Calculated properties

r2SCAN meta-GGA predicts that ScZr$_4$Ni$_5$Sn$_5$ (No. 160) has an a-axis lattice constant of 4.324 Å and a length of lattice vector c of 53.07 Å.

GGA-PBEsol gives FeCo$_4$Pt (No. 191) an a-axis lattice constant of 3.986 Å, a length of lattice vector c of 5.025 Å, a mass density of 11.69 g/cc, a mean NN distance of 2.372 Å and a minimum distance between any two atoms of 2.301 Å.

GGA-PBEsol predicts that Ta on the Cr site (Ta$_\text{Cr}$) (site 1 of 2) in SrCr$_4$Se$_8$ (No. 166) (1 in 8) has an a-axis lattice constant of 7.094 Å, a length of lattice vector c of 22.08 Å, an average distance from the dopant site to its 6 nearest neighbors of 2.557 Å and an atomic volume change ΔΩ/Ω$_0$ of 1.857 %.

r2SCAN meta-GGA predicts that Li on the Pt site (Li$_\text{Pt}$) (next to 11 Pt and 1 Ti) in TiPt$_8$ (No. 139) (4.17% Li) has an a-axis lattice constant of 8.333 Å, a length of lattice vector c of 3.898 Å, an average distance from the dopant site to its 12 nearest neighbors of 2.752 Å and an atomic volume change ΔΩ/Ω$_0$ of -0.760 %.

r2SCAN meta-GGA gives Ge on the Si site (Ge$_\text{Si}$) (site 4 of 7) in Si$_6$C (No. 119) (8.33% Ge) an a-axis lattice constant of 3.640 Å, a length of lattice vector c of 36.00 Å, an average distance from the dopant site to its 4 nearest neighbors of 2.331 Å and an atomic volume change ΔΩ/Ω$_0$ of 0.715 %.

r2SCAN meta-GGA predicts that Cd on the In site (Cd$_\text{In}$) in ZrNi$_4$In (No. 216) (1 in 4) has an a-axis lattice constant of 6.855 Å, an average distance from the dopant site to its 16 nearest neighbors of 2.869 Å and an atomic volume change ΔΩ/Ω$_0$ of -0.293 %.

r2SCAN meta-GGA predicts that Nb$_4$W$_3$ (No. 1) has an a-axis lattice constant of 3.221 Å, a unit-cell parameter b of 5.382 Å and a length of lattice vector c of 7.247 Å.

r2SCAN meta-GGA predicts that Pd$_2$AuBi$_4$ (No. 166) has an a-axis lattice constant of 4.592 Å, a length of lattice vector c of 28.84 Å, a mass density of 11.78 g/cc, a mean NN distance of 2.850 Å and a minimum distance between any two atoms of 2.789 Å.

r2SCAN meta-GGA predicts that Sc$_6$As$_3$PS$_2$ (No. 2) has an a-axis lattice constant of 3.794 Å, a unit-cell parameter b of 7.585 Å and a length of lattice vector c of 8.483 Å.

r2SCAN meta-GGA predicts that Ga$_3$Al$_3$As$_5$Sb (No. 6) has an a-axis lattice constant of 7.048 Å, a unit-cell parameter b of 4.069 Å and a length of lattice vector c of 9.966 Å.

r2SCAN meta-GGA gives WIr$_3$Co$_2$ (No. 12) an a-axis lattice constant of 8.800 Å, a unit-cell parameter b of 2.700 Å, a length of lattice vector c of 7.501 Å, a mass density of 18.00 g/cc, a mean NN distance of 2.615 Å and a conventional-cell β of 114.6 degrees.

r2SCAN meta-GGA predicts that Pb substituting for Sb in Rh4Zn3Sb (I4/mmm) (1 in 4) has an a-axis lattice constant of 4.332 Å, a length of lattice vector c of 12.11 Å, an average distance from the dopant site to its 8 nearest neighbors of 2.704 Å and an atomic volume change ΔΩ/Ω$_0$ of 0.629 %.

r2SCAN meta-GGA gives Ga$_6$NAs$_4$Sb (No. 8) an a-axis lattice constant of 14.71 Å, a unit-cell parameter b of 3.911 Å and a length of lattice vector c of 9.314 Å.

GGA-PBEsol gives N on the O site (N$_\text{O}$) (6-fold site) in Na$_4$NpO$_5$ (No. 87) (1 in 15) an a-axis lattice constant of 7.626 Å, a length of lattice vector c of 4.515 Å, an average distance from the dopant site to its 6 nearest neighbors of 2.377 Å and an atomic volume change ΔΩ/Ω$_0$ of 0.968 %.

r2SCAN meta-GGA predicts that O on the C site (O$_\text{C}$) (next to 6 V) in Nb$_5$V$_3$C$_3$N$_5$ (No. 156) (11.1% O) has an a-axis lattice constant of 2.916 Å, a length of lattice vector c of 22.25 Å, an average distance from the dopant site to its 6 nearest neighbors of 2.155 Å and an atomic volume change ΔΩ/Ω$_0$ of -0.263 %.

r2SCAN meta-GGA predicts that Bi on the S site (Bi$_\text{S}$) (site 5 of 6) in HgZn$_5$S$_6$ (No. 156) (1 in 24) has an a-axis lattice constant of 3.875 Å, a length of lattice vector c of 19.33 Å, an average distance from the dopant site to its 4 nearest neighbors of 2.609 Å and an atomic volume change ΔΩ/Ω$_0$ of 1.980 %.

GGA-PBEsol gives Br substituting for I (site 4 of 5) in Cs2Hg3I8 (P1) (1 in 16) an a-axis lattice constant of 7.298 Å, a unit-cell parameter b of 7.648 Å, a length of lattice vector c of 11.53 Å, an average distance from the dopant site to its 2 nearest neighbors of 2.747 Å and an atomic volume change ΔΩ/Ω$_0$ of -0.996 %.

r2SCAN meta-GGA predicts that Pd on the Ag site (Pd$_\text{Ag}$) (6-fold site) in MgLaAg (No. 189) (1 in 9) has an a-axis lattice constant of 7.902 Å, a length of lattice vector c of 4.332 Å, an average distance from the dopant site to its 6 nearest neighbors of 2.801 Å and an atomic volume change ΔΩ/Ω$_0$ of -0.838 %.

r2SCAN meta-GGA predicts that O on the N site (O$_\text{N}$) (site 1 of 3) in InGa$_6$N$_7$ (No. 146) (1 in 14) has an a-axis lattice constant of 8.589 Å, a length of lattice vector c of 7.958 Å, an average distance from the dopant site to its 4 nearest neighbors of 2.058 Å and an atomic volume change ΔΩ/Ω$_0$ of 1.184 %.

HSE06+D3 predicts that InSe$_3$ (No. 1) has an a-axis lattice constant of 4.116 Å, a unit-cell parameter b of 7.034 Å, a length of lattice vector c of 9.037 Å, a mass density of 4.918 g/cc, a mean NN distance of 2.444 Å and a mean layer spacing of 6.518 Å.

r2SCAN meta-GGA predicts that Mo on the Nb site (Mo$_\text{Nb}$) (site 1 of 5) in TiNb$_{10}$ (No. 12) (1 in 30) has an a-axis lattice constant of 13.53 Å, a unit-cell parameter b of 4.708 Å, a length of lattice vector c of 7.094 Å, an average distance from the dopant site to its 8 nearest neighbors of 2.801 Å and an atomic volume change ΔΩ/Ω$_0$ of -0.488 %.

GGA-PBEsol predicts that In$_4$PAs$_3$ (No. 166) has an a-axis lattice constant of 3.954 Å, a length of lattice vector c of 38.98 Å, a mass density of 6.748 g/cc, a mean NN distance of 2.784 Å and a minimum distance between any two atoms of 2.744 Å.

HSE06+D3 gives Hf$_3$Zr$_2$S$_9$Te (No. 8) an a-axis lattice constant of 31.71 Å, a unit-cell parameter b of 3.666 Å, a length of lattice vector c of 6.209 Å, a mass density of 5.218 g/cc, a mean NN distance of 2.552 Å and a conventional-cell β of 90.50 degrees.

r2SCAN meta-GGA predicts that InGa4NAs4 (Cm) has an a-axis lattice constant of 6.786 Å, a unit-cell parameter b of 3.918 Å and a length of lattice vector c of 16.11 Å.

r2SCAN meta-GGA predicts that HfW$_2$C$_2$ (No. 166) has an a-axis lattice constant of 3.092 Å and a length of lattice vector c of 22.35 Å.

r2SCAN+rVV10 predicts that Te on the Hf site (Te$_\text{Hf}$) in 1T-hafnium diselenide (No. 164) (11.1% Te) has an a-axis lattice constant of 3.781 Å, a length of lattice vector c of 6.195 Å, an average distance from the dopant site to its 6 nearest neighbors of 2.758 Å and an atomic volume change ΔΩ/Ω$_0$ of 1.366 %.

r2SCAN meta-GGA predicts that Ge$_4$Si$_{27}$As (No. 8) has an a-axis lattice constant of 12.72 Å, a unit-cell parameter b of 15.41 Å and a length of lattice vector c of 9.233 Å.

r2SCAN meta-GGA gives Pd substituting for Sn in delta-AuSn (P63/mmc) (6.25% Pd) an a-axis lattice constant of 4.307 Å, a length of lattice vector c of 5.654 Å, an average distance from the dopant site to its 6 nearest neighbors of 2.819 Å and an atomic volume change ΔΩ/Ω$_0$ of -1.532 %.

r2SCAN meta-GGA predicts that Au on the Pd site (Au$_\text{Pd}$) (6-fold site) in LuPdAl (No. 157) (1 in 9) has an a-axis lattice constant of 6.944 Å, a length of lattice vector c of 4.093 Å, an average distance from the dopant site to its 6 nearest neighbors of 2.667 Å and an atomic volume change ΔΩ/Ω$_0$ of 0.483 %.

r2SCAN meta-GGA predicts that Zr on the Ti site (Zr$_\text{Ti}$) in MgTi$_3$N (No. 166) (1 in 21) has an a-axis lattice constant of 5.949 Å, a length of lattice vector c of 7.266 Å, an average distance from the dopant site to its 2 nearest neighbors of 2.241 Å and an atomic volume change ΔΩ/Ω$_0$ of 1.273 %.

r2SCAN meta-GGA predicts that Ni$_6$AuIn$_3$Sn$_2$ (No. 25) has an a-axis lattice constant of 4.327 Å, a unit-cell parameter b of 5.198 Å and a length of lattice vector c of 8.967 Å.

HSE06 hybrid DFT gives As substituting for S (site 2 of 3) in Mg6S5Se (C2/m) (1 in 20) an a-axis lattice constant of 6.403 Å, a unit-cell parameter b of 11.17 Å, a length of lattice vector c of 6.472 Å, an average distance from the dopant site to its 6 nearest neighbors of 2.699 Å and an atomic volume change ΔΩ/Ω$_0$ of 0.949 %.